1. Cs4RuO4(100) surface in I4/m, #87, 4.3 Å film: r2SCAN (remark: not the ground state) specific surface energy 0.4 J m-2
2. MgSc4AgZn2(11-20) surface in R-3m, #166, 7.2 Å film: MACE-MPA-0 (machine-learned potential) specific surface energy 1.1 J m-2
3. L12 Cu3Zn(111) surface, 6.3 Å film: LDA (VWN) (remark: doubtful: it includes the strain energy of another functional's geometry) specific surface energy 1.6 J m-2
4. nickel tungsten oxide(001) surface in P2_1/c, #14, 7.5 Å film: PBEsol (remark: doubtful: the cell's symmetry or starting geometry may have kept it from a lower structure) specific surface energy 1.1 J m-2
5. tetragonal double perovskite strontium zinc tungstate(100) surface, 11.1 Å film: PBEsol specific surface energy 1.1 J m-2
6. Sr3In4Al2(010) surface in C2/m, #12, 4.9 Å film: HSE06 (remark: doubtful: it includes the strain energy of another functional's geometry) specific surface energy 0.7 J m-2
7. MgMoN2 in P63/mmc, (11-20) surface, 7.2 Å film: LDA (remark: doubtful: it includes the strain energy of another functional's geometry) specific surface energy 3.6 J m-2
8. CaIr2GaSi(100) surface in P4/nmm, #129, 4.1 Å film: SCAN+rVV10 (remark: doubtful: it includes the strain energy of another functional's geometry) specific surface energy 1.8 J m-2
9. CuNi3Sn2Sb in Cm, (010) surface, 9.9 Å film: SevenNet-l3i5 (machine-learned potential) specific surface energy 1.0 J m-2
10. BaNiGa2 in R-3m, (11-20) surface, 4.1 Å film: HSE06 (remark: doubtful: it includes the strain energy of another functional's geometry) specific surface energy 0.8 J m-2
11. PuRh3(111) surface in Pm-3m, #221, 4.5 Å film: PBEsol specific surface energy 2.1 J m-2
12. CoPt(100) surface in P4/nmm, #129, 10.7 Å film: r2SCAN specific surface energy 2.1 J m-2
13. lithium hexafluoroplatinate(IV) in P4_2/mnm, #136, (100) facet, 4.6 Å film: PBEsol specific surface energy 1.0 J m-2
14. TaPt in Cmcm, (110) surface, 8.1 Å film: r2SCAN specific surface energy 2.1 J m-2
15. WIr3(111) surface in Pm-3m, #221, 8.9 Å film: HSEsol (remark: doubtful: it includes the strain energy of another functional's geometry) specific surface energy 2.8 J m-2
16. Al2SiTe(110) surface in I-42d, #122, 10.5 Å film: HSE06 specific surface energy 0.7 J m-2